Calculations on the appearance of O⁺ from gaseous Hf(O)H2 under electron impact (co-products: HfH2 + 2 e⁻) with PBE0-D3(BJ)//ωB97X-D3(BJ) (remark: not checked against measurements) yield an Eth (thermochemical, 0 K) of 21.61 eV.